* NiSi (Pnma), Co impurity, rich limits set by the pure elements or spontaneous vacancies, ignoring other compounds: RPBE on r2SCAN geometries (remark: the same calculation in r2SCAN missed its lab check) activation energy for Ni-vacancy-mediated diffusion at equilibrium under Ni-rich conditions, referenced to the most stable site 4.31 eV, Q (V_Ni mechanism, equilibrium, Si-rich, from the most stable site) 3.38 eV
* NiAl (Pm-3m), In impurity, rich limits set by the pure elements or spontaneous vacancies, ignoring other compounds: PBEsol on r2SCAN geometries (remark: the same calculation in r2SCAN missed its lab check; this route is in doubt) activation energy for Ni-vacancy-mediated diffusion at equilibrium under Ni-rich conditions, referenced to the most stable site 6.37 eV, Q (V_Al mechanism, equilibrium, Ni-rich, from the most stable site) 2.68 eV, Q (V_Ni mechanism, equilibrium, Al-rich, from the most stable site) 3.01 eV, activation energy for Al-vacancy-mediated diffusion at equilibrium under Al-rich conditions, referenced to the most stable site 3.80 eV